Simulation summary

When TiS2 (space group P-3m1, No. 164) is calculated with SCAN (remark: doubtful), the density of states within about 0.2 eV of the Fermi energy is 0.098 states/eV per atom. We ran PBE+D3(BJ) on a 2D form of Bi2Te3 (space group R-3m, No. 166) (3 monolayers) and found that its ionization potential is 4.92 eV. As measured, Bi2Te3 (R-3m) has an ionisation energy of 5.3 eV (photoemission threshold). We ran PBE on Ga5InP3Sb3 (space group Cm, No. 8) and found that its density is 4.888 g/cm3, its mean nearest-neighbor separation is 2.499 Å, its a is 13.89 Å, its b lattice parameter is 4.198 Å, its c-axis lattice parameter is 11.86 Å and its angle between the a and c axes of the conventional cell is 115.1 deg. When the (110) surface plane of TiHf4N5 (space group I4/mmm, No. 139) (8.9 Å thick layer) is calculated with PBEsol, the E_surf is 1.68 J/m^2.